am-InGaZnO4, O atom (bonded to 3 In and 1 Zn; 3.88 Å from the defect) at an O vacancy holding one H (charge +1; as H on metal; the missing O was bonded to 2 In and 2 Zn; nearest metals Zn at 1.9 Å, In at 2.0 Å, In at 2.4 Å, Zn at 2.5 Å and Zn at 3.8 Å) by DFT (r2SCAN) (remark: not checked against measurements; a learned potential made the glass; without the cell's charged background, about 0.2 eV higher per unit of positive charge; with the core hole its sign may differ) => initial-state O 1s binding-energy shift (relative to its element's mean in the defect-free film) 0.08 eV, initial-state O 1s binding-energy shift (relative to the same atom without the defect) -0.03 eV